Simulation summary

- the reaction CHCC* → CCC* + H* on Ru(10-15): optB88-vdW//rev-vdW-DF2 (remark: the same calculation in rev-vdW-DF2 missed its lab check) Ea from the adsorbed reactant 1.29 eV